{"compound": "Mg2Sc7", "space_group": "P-31m", "method": "r²SCAN", "plasma energy [eV]": 1.80, "root mean square (RMS) electron velocity on the Fermi surface [×10⁵ m/s]": 1.82, "figure of merit ρ0λ [×10⁻¹⁶ Ω m²]": 32.3, "lowest plasma frequency ωp [eV]": 1.45, "ωp,max [eV]": 1.95, "ρλ along the most favorable axis [×10⁻¹⁶ Ω m²]": 28.9}